Simulation summary

compound; case; method; remark; result
α-quartz silicon(IV) oxide; Hg-for-Si substitution, +1 charge state, S = 3/2, symmetry close to C1; r²SCAN on HSE06 geometries; "a lower, rearranged state exists; the ground state is unsure"; "summed spin population Σρ(Hg) 0.11 electrons; summed spin population Σρ(O) 2.91 electrons; summed spin population Σρ(Si) -0.03 electrons"
tetragonal (P42/nmc) Hf0.5Zr0.5O2 with uncompensated vacancies on 3.12% of the O sites; clamped to the polar phase's (111) plane at 0% biaxial strain, in its own lowest orientation, one quasi-random Hf16Zr16O62 cell; DFT (LDA); the same calculation in r2SCAN+rVV10 missed its lab check; energy referenced to the polar Pca21 film 32.2 meV per formula unit